Task: estimate the r²SCAN result for ScRh$_3$Sn$_2$ [P-3m1].
Answer: unscreened plasma energy of free electrons 4.51 eV, least unscreened plasma energy over polarisations 3.74 eV, lowest plasmon 13.95 eV, sunlight absorbed by an opaque piece 49 %, daylight through a 10 nm film 30 % and width of hyperbolic range 0.00 eV